Compound  Symmetry  Case  Theory  Result
LaEuZr2O7  Imma  151Eu Mössbauer spectrum  DFT (r2SCAN)  Eu isomer shift δ (vs. EuF3) -0.3 mm/s
TlEuBr3  Cmcm  151Eu Mössbauer spectrum  r2SCAN+rVV10  Eu isomer shift δ (vs. EuF3) -13.4 mm/s; Eu quadrupole coupling constant 4.38 mm/s; principal component of the electric field gradient at the europium site 3.48 ×10²¹ V/m²; asymmetry parameter of the electric field gradient at Eu 0.02
EuRuB  P4/nmm  151Eu Mössbauer spectrum  r2SCAN+rVV10  Eu isomer shift δ (vs. EuF3) -7.1 mm/s; Eu quadrupole coupling constant -13.57 mm/s; principal component of the electric field gradient at the europium site -10.8 ×10²¹ V/m²; asymmetry parameter of the electric field gradient at Eu 0.00
SrEuBr2F2  P4mm  151Eu Mössbauer spectrum  r2SCAN+rVV10  Eu isomer shift δ (vs. EuF3) -14.5 mm/s; Eu quadrupole coupling constant 6.25 mm/s; principal component of the electric field gradient at the europium site 4.97 ×10²¹ V/m²; asymmetry parameter of the electric field gradient at Eu 0.00
Eu2CdZn  P4/mmm  151Eu Mössbauer spectrum  DFT (r2SCAN)  Eu isomer shift δ (vs. EuF3) -6.7 mm/s; Eu quadrupole coupling constant -1.63 mm/s; principal component of the electric field gradient at the europium site -1.30 ×10²¹ V/m²; asymmetry parameter of the electric field gradient at Eu 0.00
EuPaP2  R-3m  151Eu Mössbauer spectrum  DFT (r2SCAN)  Eu isomer shift δ (vs. EuF3) -7.9 mm/s; Eu quadrupole coupling constant -3.05 mm/s; principal component of the electric field gradient at the europium site -2.43 ×10²¹ V/m²; asymmetry parameter of the electric field gradient at Eu 0.00
EuCoAs2  Cmcm  151Eu Mössbauer spectrum  DFT (r2SCAN)  Eu isomer shift δ (vs. EuF3) -9.6 mm/s; Eu quadrupole coupling constant -3.38 mm/s; principal component of the electric field gradient at the europium site -2.69 ×10²¹ V/m²; asymmetry parameter of the electric field gradient at Eu 0.25
EuYbPd2Pb4  Amm2  151Eu Mössbauer spectrum  DFT (r2SCAN)  Eu isomer shift δ (vs. EuF3) -10.5 mm/s; Eu quadrupole coupling constant -7.76 mm/s; principal component of the electric field gradient at the europium site -6.18 ×10²¹ V/m²; asymmetry parameter of the electric field gradient at Eu 0.49
Eu(OH)3  P63/m  151Eu Mössbauer spectrum  DFT (r2SCAN)  Eu isomer shift δ (vs. EuF3) 1.6 mm/s
Fr2EuF4  I4/mmm  151Eu Mössbauer spectrum  DFT (r2SCAN)  Eu isomer shift δ (vs. EuF3) -13.1 mm/s; Eu quadrupole coupling constant -3.20 mm/s; principal component of the electric field gradient at the europium site -2.55 ×10²¹ V/m²; asymmetry parameter of the electric field gradient at Eu 0.00
Li2EuGeSe2S2  C2  151Eu Mössbauer spectrum  DFT (r2SCAN)  Eu isomer shift δ (vs. EuF3) -13.4 mm/s; Eu quadrupole coupling constant -3.69 mm/s; principal component of the electric field gradient at the europium site -2.93 ×10²¹ V/m²; asymmetry parameter of the electric field gradient at Eu 0.57
Na3EuF7  Cm  151Eu Mössbauer spectrum  DFT (r2SCAN)  Eu isomer shift δ (vs. EuF3) 9.7 mm/s
NaEuGa4  P-6m2  151Eu Mössbauer spectrum  DFT (r2SCAN)  Eu isomer shift δ (vs. EuF3) -8.0 mm/s; Eu quadrupole coupling constant 5.61 mm/s; principal component of the electric field gradient at the europium site 4.46 ×10²¹ V/m²; asymmetry parameter of the electric field gradient at Eu 0.04
NaEuCr2O8  I-4m2  151Eu Mössbauer spectrum  DFT (r2SCAN)  Eu isomer shift δ (vs. EuF3) 0.8 mm/s
BaEuCu2Te2F2  P4mm  151Eu Mössbauer spectrum  DFT (r2SCAN)  Eu isomer shift δ (vs. EuF3) -14.3 mm/s; Eu quadrupole coupling constant 9.37 mm/s; principal component of the electric field gradient at the europium site 7.46 ×10²¹ V/m²; asymmetry parameter of the electric field gradient at Eu 0.00
EuBiVO5  P-1  151Eu Mössbauer spectrum  DFT (r2SCAN)  Eu isomer shift δ (vs. EuF3) -10.1 mm/s; Eu quadrupole coupling constant 9.54 mm/s; principal component of the electric field gradient at the europium site 7.59 ×10²¹ V/m²; asymmetry parameter of the electric field gradient at Eu 0.81
CsEuZnTe3  Cmcm  151Eu Mössbauer spectrum  r2SCAN+rVV10  Eu isomer shift δ (vs. EuF3) -5.6 mm/s; Eu quadrupole coupling constant -0.68 mm/s
PbEuI4  C2/m  151Eu Mössbauer spectrum  r2SCAN+rVV10  Eu isomer shift δ (vs. EuF3) -13.2 mm/s; Eu quadrupole coupling constant 1.35 mm/s; principal component of the electric field gradient at the europium site 1.08 ×10²¹ V/m²; asymmetry parameter of the electric field gradient at Eu 0.13
EuPdSbO6  P-31c  151Eu Mössbauer spectrum  DFT (r2SCAN)  Eu isomer shift δ (vs. EuF3) 0.9 mm/s
EuAg2SiS4  I222  151Eu Mössbauer spectrum  DFT (r2SCAN)  Eu isomer shift δ (vs. EuF3) -14.3 mm/s; Eu quadrupole coupling constant -10.91 mm/s; principal component of the electric field gradient at the europium site -8.68 ×10²¹ V/m²; asymmetry parameter of the electric field gradient at Eu 0.07
Ba2EuAlO5  P21  151Eu Mössbauer spectrum  DFT (r2SCAN)  Eu isomer shift δ (vs. EuF3) 2.3 mm/s
EuPd2Sb2  P4/nmm  151Eu Mössbauer spectrum  DFT (r2SCAN)  Eu isomer shift δ (vs. EuF3) -11.5 mm/s; Eu quadrupole coupling constant 3.12 mm/s; principal component of the electric field gradient at the europium site 2.48 ×10²¹ V/m²; asymmetry parameter of the electric field gradient at Eu 0.09
SrEuAg2Sb2  P-3m1  151Eu Mössbauer spectrum  r2SCAN+rVV10  Eu isomer shift δ (vs. EuF3) -11.7 mm/s; Eu quadrupole coupling constant 1.47 mm/s; principal component of the electric field gradient at the europium site 1.17 ×10²¹ V/m²; asymmetry parameter of the electric field gradient at Eu 0.00
CaEuAu2Bi2  P3m1  151Eu Mössbauer spectrum  r2SCAN+rVV10  Eu isomer shift δ (vs. EuF3) -10.9 mm/s; Eu quadrupole coupling constant 4.21 mm/s; principal component of the electric field gradient at the europium site 3.35 ×10²¹ V/m²; asymmetry parameter of the electric field gradient at Eu 0.00